First-principles data

[r2SCAN+rVV10] Na₃Sc₂PaTe₆ in C2/m: volume = 29.6 Å³ per atom
[r²SCAN] YHPo in P6̄m2: volume = 20.9 Å³ per atom
[r2SCAN+U] MgCo2SbO6 in R3: volume = 10.3 Å³ per atom
[r2SCAN+rVV10] RbTl₃Cl₄ in Cmmm: volume = 32.9 Å³ per atom